Calculated properties

low-density amorphous InGaZnO₄ (5.24 g/cm³), O atom (bonded to 1 In, 1 Ga and 1 Zn; 3.98 Å from the defect) at interstitial H (charge +1; as a hydroxyl; nearest metals In at 2.6 Å, In at 2.7 Å, Ga at 3.0 Å, Ga at 3.1 Å and Zn at 3.1 Å)
functional: HSE06 on r2SCAN geometries
remark: such values missed their lab check; a learned potential made the glass; the sign means little, as η is near 1
C_Q (e²qQ/h) of ¹⁷O: -4.79 MHz

a free-standing (100) film of 3 cation layers cut from antipolar orthorhombic (Pbca) HfO2, indexed on a 10.0 × 5.2 × 5.0 Å cell, bare
functional: LDA on r2SCAN+rVV10 geometries
remark: not checked against measurements; it may have no barrier to the lower form; only metastable
surface energy σ (mean of both faces): 2.5 J/m²
energy above the bulk monoclinic (P21/c) polymorph: 1402.0 meV per cation
vacuum-level difference ΔE_vac between the two sides (absolute value): 0.22 eV